Calculated properties

We ran r2SCAN meta-GGA on near-interface V_N, SiO2 on the polar faces of GaN (5.9 Å into the GaN from interface 2, the N face, (000-1), of GaN against SiO2, total charge +1, reaction: the N vacancy + H2 → 2 H on its cations) (remark: one path at one site in one model; the H2 is bound to the site; only H's modes are counted; not checked against measurements) and found that its zero-point correction to the forward barrier (with hydrogen) is -0.081 eV, its zero-point correction to the forward barrier (with deuterium) is -0.057 eV, its zero-point correction to the reverse barrier (with hydrogen) is -0.024 eV, its zero-point correction to the reverse barrier (with deuterium) is -0.017 eV, its zero-point correction to the reaction energy (with hydrogen) is -0.056 eV and its zero-point correction to the reaction energy (with deuterium) is -0.040 eV.